Pd substituting for Ru (site 1 of 2) in Ru2CoNiAl4 (P4/mmm) (1 in 8) was studied in MS-PBEl, where its mean density of states in a window of roughly ±0.4 eV centred on EF equals 0.248 states/eV per atom.